| compound | space group | case | theory | remark | result |
|---|---|---|---|---|---|
| Ba4Al2Ge2AsP | #6 | - | r2SCAN | - | harmonic mean of the directional hole effective masses 0.247 m₀; median energy of optical transitions 2.229 eV |
| C4HN5 | #14 | uniaxial ε_[100] = +1.5%, ε⊥ = 0 | r2SCAN+D3(BJ) | - | harmonic mean of the directional hole effective masses 6.081 m₀ |
| PbZnSSe | Cm | - | r2SCAN | - | harmonic mean of the directional hole effective masses 0.373 m₀ |
| C8H4As2 | #14 | - | TASK | - | harmonic mean of the directional hole effective masses 2.052 m₀ |
| B6As5Sb | #8 | -2% biaxial strain parallel to (001) | PBEsol | - | harmonic mean of the directional hole effective masses 0.233 m₀; strain energy Es 11.26 meV atom⁻¹; average of the two in-plane principal stresses (tension taken as positive) -6.436 GPa |
| C5N4 | #161 | strained +6.75% in shear between [1-100] and [11-20] | HSE06+D3 | doubtful | harmonic mean of the directional hole effective masses 3.079 m₀ |
| LaTiNbO6 | #163 | - | TM | doubtful | harmonic mean of the directional hole effective masses 0.956 m₀ |
| GaBN2 | #187 | pressurized to 4 GPa | r2SCAN+D3(BJ) | doubtful | harmonic mean of the directional hole effective masses 0.514 m₀ |